Computed values

GGA-PBEsol run on monoclinic lutetium pyrosilicate (Lu2Si2O7) (P2_1/c, monoclinic), (010) facet, 10.6-Å-thick slab finished: ionization energy = 6.8 eV
HISS run on tetragonal ordered Mg0.2Cd0.8Se (I-4, tetragonal), (100) facet, 9.6-Å-thick slab finished: ionization energy = 6.4 eV